Calculated properties

Task: estimate the r2SCAN meta-GGA result for monoclinic HfTi5C4 (C2/m, no. 12).
Answer: mean Bader charge (Hf) 1.95 e, mean Bader charge (Ti) 1.30 e and mean Bader charge (C) -2.11 e

Q: What does r2SCAN+U give for triclinic CrV(P2O7)2 (P1, no. 1)?
A: The volume is 12.6 Å³ per atom.

Task: estimate the r2SCAN+U result for monoclinic LiV2(PO4)3.
Answer: electrons per atom (filled shells, V 3d) 2.9, band centre from the valence band top (filled shells, V 3d) -3.74 eV, electrons per atom (filled shells, P 3p) 1.0, band centre from the valence band top (filled shells, P 3p) -6.14 eV, electrons per atom (filled shells, O 2p) 5.0 and band centre from the valence band top (filled shells, O 2p) -3.90 eV

Task: estimate the r2SCAN meta-GGA result for orthorhombic Ce3Pt3In2Sn (Amm2, no. 38).
Answer: electrons per atom (filled shells, Ce 5d) 2.2, band centre from the Fermi level (filled shells, Ce 5d) -2.56 eV, electrons per atom (filled shells, Ce 4f) 1.2, band centre from the Fermi level (filled shells, Ce 4f) -0.23 eV, electrons per atom (filled shells, Pt 5d) 8.9 and band centre from the Fermi level (filled shells, Pt 5d) -3.42 eV